## bare 4H-polytype SiC(11-20), surface Si atom (bonded to 3 C, and to F of the adsorbate; level with the adsorbate-free surface's top heavy atom) beside reacted HF (split into F (on Si) and H (on C)), adsorption density 0.93 nm⁻²
HSE06 ΔSCF on r2SCAN+rVV10 geometries results
remark: other products may be lower
core-level Si 2p3/2 binding energy (from the vacuum level of the adsorbate-free surface, calibrated to one measured line): 105.99 eV
core-level Si 2p3/2 binding-energy shift (relative to the substrate's own line): 0.43 eV

## transition state of boron in-diffusion at the (10-10) surface of ruthenium, 1.4 B atoms per nm², between the lowest-energy surface and subsurface (depth ≤ 2.15 Å) sites
rev-vdW-DF2 results
height of B above the clean surface's top atoms: 0.33 Å
distance from B to the nearest Ru: 1.94 Å
Bader charge of B: 0.22 e

## Mo in Im-3m, #229, substitutional-interstitial Mn-N pair (Mn on the Mo site), cell with 108 lattice sites, defect–defect distance 3.52 Å, 2 bridging host atoms, N 6-fold coordinated to Mo
DFT (r2SCAN) results
shortest N-Mo distance: 1.94 Å

## hydroxylated monoclinic HfO2(-111), with 2.3 terminal OH, 2.3 bridging OH and 2.3 H2O per nm², one impact of a neutral 25 eV Ar atom, target at 0 K, bombarded at normal incidence, line of incidence 1.16 Å from H (0.2 Å above the surface) and 1.18 Å from O (0.3 Å deep), depth zero at the highest host atom, negative on the vacuum side
r2SCAN molecular dynamics results
remark: one trajectory, not a mean
depth of the projectile (at 1.2 fs): -2.95 Å
depth of the projectile (at 7.1 fs): -2.30 Å
depth of the projectile (at 13 fs): -1.66 Å
depth of the projectile (at 19 fs): -1.04 Å
depth of the projectile (at 26.1 fs): -0.40 Å
depth of the projectile (at 33.9 fs): 0.21 Å

## amorphous In-Ga oxide (In:Ga = 1:5), Ga atom (bonded to 4 O at 1.84 to 1.90 Å) (the higher in coupling of 2 such), defect-free, quenched sample 5
HSE06 on r2SCAN geometries results
remark: such values missed their lab check; a learned potential made the glass
quadrupole coupling C_Q of ⁷¹Ga: -10.6 MHz

## cyclo[C(CH2CO)CHCHCHCH]* → cyclo[C(CH2)CHCHCHCH]* + CO* on the Ir(100) surface
r2SCAN+rVV10//rev-vdW-DF2 results
remark: not checked against measurements
reaction energy (each species adsorbed separately): -1.09 eV

## Hf1 Si2 in Cmcm, #63, isolated 3.89 nm thick (010) slab, 26-atomic-layer slab, both surfaces Si-terminated, unrelaxed spacing of 2.10 Å to the subsurface Hf layer, T = 300 K, transport along [100]
PBEsol on rescaled r2SCAN geometries results
remark: not checked against measurements
ballistic conductance per width: 17.3 G₀/nm
ballistic conductance per cross-sectional area: 0.348 ×10¹⁵ S/m²
ratio to the bulk's ballistic conductance per area: 0.927
ratio to the bulk's conductivity (at the same constant relaxation time): 0.784

## regular Al atom (as a self-trapping site) near the interface of amorphous Al2O3 on amorphous InGa3Zn2O8, 1.9 Å into the amorphous Al2O3 from interface 2, at a site bonded to 4 O, Fermi level at the VBM of amorphous InGa3Zn2O8
HISS results
remark: one site in one model; not checked against measurements
formation energy from the neutral site as built (charge 0): 0.00 eV

## BH3 adsorbed on Rh(211) with an B precoverage of 10.3 nm⁻², supercell area of 1.07 nm²
rev-vdW-DF2 results
shortest bond from adsorbate B to surface Rh: 2.12 Å
shortest bond from adsorbate H to surface Rh: 1.80 Å
longest B-H bond length within the adsorbate: 1.32 Å

## Hf0.5Zr0.5O2 (polar orthorhombic Pca2₁) doped with Be on 3.12% of the cation sublattice and charge-balanced by vacancies on 1.56% of O sites, (001)-oriented film at -2% biaxial strain, single Zr16Hf15BeO63 special quasirandom structure, lowest unconstrained polarization-switching path found for 32 formula units
DFT (r2SCAN) results
remark: not checked against measurements
switching barrier: 29.2 meV per formula unit

## dissociation of adsorbed Co(CO)3(NO) into adsorbed Co(CO)3 and NO on the Co/Si-terminated CoSi(100) surface bearing 2.6 N(CH3)2 per nm², supercell area of 1.17 nm²
harmonic transition-state theory on rev-vdW-DF2 results
remark: this method missed its lab check on clean surfaces' barriers; the layer rearranges into a higher form than its reference, and a lower one may exist; no saddle, as the path falls straight to the products; may be too fast, as any rise to the separated fragments isn't counted
log10 of the reaction probability per collision from the gas (300 °C, if the layer doesn't block it): 0.0

## amorphous In-Ga mixed oxide with a molar In-to-Ga ratio of 2:1, O atom (bonded to 1 In and 2 Ga at 1.83 to 2.15 Å), pristine structure from quench run 8
HSE06 on r2SCAN geometries results
remark: such values missed their lab check; a learned potential made the glass
quadrupole coupling C_Q of ¹⁷O: 5.56 MHz